[HSE06 hybrid DFT] Tl2LuCl5 [P21/m]: calculated Eg (direct) = 4.72 eV
[HSE06 hybrid DFT] RbSbO3 [Pn-3, #201]: calculated Eg (direct) = 3.73 eV